With r2SCAN meta-GGA, we obtain for wurtzite AlN with Mg on 12.5% of the cation sites and Si on 12.5% of the cation sites (stress-free, one quasi-random Al36Mg6Si6N48 cell, single domain) (remark: not checked against measurements) an elastic modulus C11 of 379 GPa, an elastic modulus C12 of 131 GPa, an elastic modulus C13 of 103 GPa, an elastic modulus C33 of 352 GPa and an elastic modulus C44 of 116 GPa.

With r2SCAN meta-GGA, we obtain for wurtzite AlN with 4.17% of the anions replaced by P (stress-free, Al48P2N46 cell, single domain) (remark: not checked against measurements) an elastic modulus C11 of 386 GPa, an elastic modulus C12 of 134 GPa, an elastic modulus C13 of 100 GPa, an elastic modulus C33 of 371 GPa and an elastic modulus C44 of 116 GPa.

Calculations on polar Pca2₁ HfO2 containing Sr on 3.12% of cation sites together with compensating O-site vacancies on 1.56% of O sites ((001) film at +1% biaxial strain, one quasi-random Hf31SrO63 cell, single domain, axis 1 the long one and 3 along the polarization as counted from fluorite) with DFT (PBEsol) (remark: not checked against measurements) yield an elastic modulus C11 of 324 GPa, an elastic modulus C22 of 364 GPa, an elastic modulus C33 of 355 GPa, an elastic modulus C23 of 115 GPa, an elastic modulus C13 of 98 GPa and an elastic modulus C12 of 116 GPa.

Calculations on La-doped ferroelectric ZrO2 (Pca21, 6.25% cation substitution, 1.56% of O sites vacant for charge compensation) with dopants filling adjacent (001) cation planes one after another (stress-free, Zr30La2O63 cell, single domain, axis 1 the long one and 3 along the polarization as counted from fluorite) with r2SCAN+rVV10 (remark: not checked against measurements) yield an elastic modulus C11 of 345 GPa, an elastic modulus C22 of 342 GPa, an elastic modulus C33 of 325 GPa, an elastic modulus C23 of 100 GPa, an elastic modulus C13 of 105 GPa and an elastic modulus C12 of 136 GPa.

With HSE06 hybrid DFT, we obtain for wurtzite-type GaN with zinc substituted on 8.33% and tantalum on 4.17% of the cation sites (stress-free, one quasi-random Ga42Zn4Ta2N48 cell, single domain) (remark: not checked against measurements) an elastic modulus C11 of 343 GPa, an elastic modulus C12 of 131 GPa, an elastic modulus C13 of 101 GPa, an elastic modulus C33 of 366 GPa and an elastic modulus C44 of 93 GPa.

With r2SCAN+rVV10, we obtain for polar Pca2₁ Hf0.5Zr0.5O2 containing Ba on 3.12% of cation sites together with compensating O-site vacancies on 1.56% of O sites ((111) film at +3% biaxial strain, one quasi-random Zr16Hf15BaO63 cell, single domain, axis 1 the long one and 3 along the polarization as counted from fluorite) (remark: not checked against measurements) an elastic modulus C11 of 213 GPa, an elastic modulus C22 of 333 GPa, an elastic modulus C33 of 339 GPa, an elastic modulus C23 of 93 GPa, an elastic modulus C13 of 44 GPa and an elastic modulus C12 of 66 GPa.

With DFT-LDA, we obtain for polar orthorhombic (Pca21) ZrO2 with Ga on 6.25% of the cation sites and compensating vacancies on 1.56% of the O sites ((001) film at 0% biaxial strain, one quasi-random Zr30Ga2O63 cell, single domain, axis 1 the long one and 3 along the polarization as counted from fluorite) (remark: not checked against measurements) an elastic modulus C11 of 345 GPa, an elastic modulus C22 of 390 GPa, an elastic modulus C33 of 391 GPa, an elastic modulus C23 of 137 GPa, an elastic modulus C13 of 118 GPa and an elastic modulus C12 of 148 GPa.

With DFT (PBEsol), we obtain for wurtzite AlN with 16.7% Ga on the cation sublattice (stress-free, one quasi-random Al40Ga8N48 cell, single domain) (remark: not checked against measurements) an elastic modulus C11 of 372 GPa, an elastic modulus C12 of 135 GPa, an elastic modulus C13 of 103 GPa, an elastic modulus C33 of 365 GPa and an elastic modulus C44 of 106 GPa.

With DFT-LDA, we obtain for polar Pca2₁ ZrO2 containing Sr on 6.25% of cation sites together with compensating O-site vacancies on 3.12% of O sites (stress-free, one quasi-random Zr30Sr2O62 cell, single domain, axis 1 the long one and 3 along the polarization as counted from fluorite) (remark: not checked against measurements) an elastic modulus C11 of 358 GPa, an elastic modulus C22 of 343 GPa, an elastic modulus C33 of 344 GPa, an elastic modulus C23 of 119 GPa, an elastic modulus C13 of 125 GPa and an elastic modulus C12 of 151 GPa.

With r2SCAN+rVV10, we obtain for wurtzite Al0.67Sc0.33N with 16.7% Y on the cation sublattice ((0001) film at +2% biaxial strain, one quasi-random Al24Sc16Y8N48 cell, single domain) (remark: not checked against measurements) an elastic modulus C11 of 245 GPa, an elastic modulus C12 of 142 GPa, an elastic modulus C13 of 124 GPa, an elastic modulus C33 of 146 GPa and an elastic modulus C44 of 111 GPa.

With r2SCAN+rVV10, we obtain for wurtzite GaN with 33.3% Gd on the cation sublattice ((0001) film at +2% biaxial strain, one quasi-random Ga32Gd16N48 cell, single domain) (remark: not checked against measurements) an elastic modulus C11 of 213 GPa, an elastic modulus C12 of 112 GPa, an elastic modulus C13 of 106 GPa, an elastic modulus C33 of 211 GPa and an elastic modulus C44 of 66 GPa.

With r2SCAN meta-GGA, we obtain for polar orthorhombic (Pca21) Hf0.5Zr0.5O2 with Sr on 3.12% of the cation sites and compensating vacancies on 1.56% of the O sites ((111) film at +3% biaxial strain, one quasi-random Zr16Hf15SrO63 cell, single domain, axis 1 the long one and 3 along the polarization as counted from fluorite) (remark: not checked against measurements) an elastic modulus C11 of 152 GPa, an elastic modulus C22 of 335 GPa, an elastic modulus C33 of 340 GPa, an elastic modulus C23 of 90 GPa, an elastic modulus C13 of 23 GPa and an elastic modulus C12 of 48 GPa.

With r2SCAN meta-GGA, we obtain for wurtzite Al0.67Sc0.33N with Be on 6.25% of the cation sites and compensating vacancies on 2.08% of the N sites (stress-free, one quasi-random Al29Sc16Be3N47 cell, single domain) (remark: not checked against measurements) an elastic modulus C11 of 281 GPa, an elastic modulus C12 of 130 GPa, an elastic modulus C13 of 119 GPa, an elastic modulus C33 of 204 GPa and an elastic modulus C44 of 90 GPa.

Calculations on polar Pca2₁ Hf0.5Zr0.5O2 containing Be on 3.12% of cation sites together with compensating O-site vacancies on 1.56% of O sites ((111) film at +2% biaxial strain, one quasi-random Zr16Hf15BeO63 cell, single domain, axis 1 the long one and 3 along the polarization as counted from fluorite) with DFT (PBEsol) (remark: not checked against measurements) yield an elastic modulus C11 of 277 GPa, an elastic modulus C22 of 360 GPa, an elastic modulus C33 of 354 GPa, an elastic modulus C23 of 112 GPa, an elastic modulus C13 of 80 GPa and an elastic modulus C12 of 106 GPa.

Calculations on polar orthorhombic (Pca21) HfO2 with Y on 12.5% of the cation sites, Ce on 6.25% of the cation sites and compensating vacancies on 3.12% of the O sites (stress-free, one quasi-random Hf26Y4Ce2O62 cell, single domain, axis 1 the long one and 3 along the polarization as counted from fluorite) with r2SCAN meta-GGA (remark: not checked against measurements; the polar phase is strongly distorted) yield an elastic modulus C11 of 345 GPa, an elastic modulus C22 of 404 GPa, an elastic modulus C33 of 395 GPa, an elastic modulus C23 of 133 GPa, an elastic modulus C13 of 108 GPa and an elastic modulus C12 of 127 GPa.

Calculations on polar orthorhombic (Pca21) HfO2 with Ta on 12.5% of the cation sites and N on 6.25% of the anion sites (stress-free, one quasi-random Hf28Ta4O60N4 cell, single domain, axis 1 the long one and 3 along the polarization as counted from fluorite) with DFT (PBEsol) (remark: not checked against measurements) yield an elastic modulus C11 of 399 GPa, an elastic modulus C22 of 407 GPa, an elastic modulus C33 of 406 GPa, an elastic modulus C23 of 138 GPa, an elastic modulus C13 of 121 GPa and an elastic modulus C12 of 152 GPa.

Calculations on polar Pca2₁ HfO2 with cation-site fractions of 6.25% Y and 6.25% Nb ((001) film at +2% biaxial strain, one quasi-random Hf28Y2Nb2O64 cell, single domain, axis 1 the long one and 3 along the polarization as counted from fluorite) with r2SCAN+rVV10 (remark: not checked against measurements) yield an elastic modulus C11 of 241 GPa, an elastic modulus C22 of 371 GPa, an elastic modulus C33 of 357 GPa, an elastic modulus C23 of 107 GPa, an elastic modulus C13 of 64 GPa and an elastic modulus C12 of 70 GPa.

Calculations on wurtzite-type Al0.75Sc0.25N with magnesium substituted on 8.33% and zirconium on 8.33% of the cation sites (stress-free, one quasi-random Al28Sc12Zr4Mg4N48 cell, single domain) with DFT-LDA (remark: not checked against measurements) yield an elastic modulus C11 of 292 GPa, an elastic modulus C12 of 156 GPa, an elastic modulus C13 of 140 GPa, an elastic modulus C33 of 161 GPa and an elastic modulus C44 of 99 GPa.

With r2SCAN+rVV10, we obtain for polar orthorhombic (Pca21) HfO2 with Gd on 6.25% of the cation sites and compensating vacancies on 1.56% of the O sites ((001) film at -1% biaxial strain, one quasi-random Hf30Gd2O63 cell, single domain, axis 1 the long one and 3 along the polarization as counted from fluorite) (remark: not checked against measurements) an elastic modulus C11 of 420 GPa, an elastic modulus C22 of 398 GPa, an elastic modulus C33 of 404 GPa, an elastic modulus C23 of 138 GPa, an elastic modulus C13 of 132 GPa and an elastic modulus C12 of 176 GPa.

Calculations on polar Pca2₁ Hf0.5Zr0.5O2 containing La on 12.5% of cation sites together with compensating O-site vacancies on 3.12% of O sites ((111) film at 0% biaxial strain, one quasi-random Hf14Zr14La4O62 cell, single domain, axis 1 the long one and 3 along the polarization as counted from fluorite) with r2SCAN+rVV10 (remark: not checked against measurements) yield an elastic modulus C11 of 298 GPa, an elastic modulus C22 of 348 GPa, an elastic modulus C33 of 355 GPa, an elastic modulus C23 of 139 GPa, an elastic modulus C13 of 135 GPa and an elastic modulus C12 of 119 GPa.

Calculations on O-substituted wurtzite AlN (anion-site fraction 6.25%) with compensating cation vacancies (cation-site fraction 2.08%) ((0001) film at +2% biaxial strain, Al47N45O3 cell, single domain) with r2SCAN meta-GGA (remark: not checked against measurements) yield an elastic modulus C11 of 354 GPa, an elastic modulus C12 of 105 GPa, an elastic modulus C13 of 102 GPa, an elastic modulus C33 of 308 GPa and an elastic modulus C44 of 124 GPa.

With DFT (PBEsol), we obtain for polar Pca2₁ Hf0.5Zr0.5O2 containing Y on 6.25% of cation sites together with compensating O-site vacancies on 1.56% of O sites ((001) film at -1% biaxial strain, one quasi-random Hf15Zr15Y2O63 cell, single domain, axis 1 the long one and 3 along the polarization as counted from fluorite) (remark: not checked against measurements) an elastic modulus C11 of 393 GPa, an elastic modulus C22 of 378 GPa, an elastic modulus C33 of 384 GPa, an elastic modulus C23 of 135 GPa, an elastic modulus C13 of 129 GPa and an elastic modulus C12 of 171 GPa.

With r2SCAN meta-GGA, we obtain for polar Pca2₁ ZrO2 containing Lu on 6.25% of cation sites together with compensating O-site vacancies on 1.56% of O sites ((001) film at -2% biaxial strain, one quasi-random Zr30Lu2O63 cell, single domain, axis 1 the long one and 3 along the polarization as counted from fluorite) (remark: not checked against measurements) an elastic modulus C11 of 413 GPa, an elastic modulus C22 of 386 GPa, an elastic modulus C33 of 408 GPa, an elastic modulus C23 of 147 GPa, an elastic modulus C13 of 132 GPa and an elastic modulus C12 of 189 GPa.

With r2SCAN+rVV10, we obtain for polar Pca2₁ ZrO2 containing Ga on 12.5% of cation sites together with compensating O-site vacancies on 3.12% of O sites ((001) film at 0% biaxial strain, one quasi-random Zr28Ga4O62 cell, single domain, axis 1 the long one and 3 along the polarization as counted from fluorite) (remark: not checked against measurements; the polar phase is strongly distorted) an elastic modulus C11 of 288 GPa, an elastic modulus C22 of 363 GPa, an elastic modulus C33 of 372 GPa, an elastic modulus C23 of 128 GPa, an elastic modulus C13 of 99 GPa and an elastic modulus C12 of 125 GPa.